Simulation summary

When Ag2Au2Al (space group C2/m, monoclinic) is calculated with HSE06 hybrid DFT (remark: doubtful: the cell and its end members may not have kept one structure), the E_mix (ref. Au4Al and Ag4Al, both I4/m) is -45.36 meV/atom.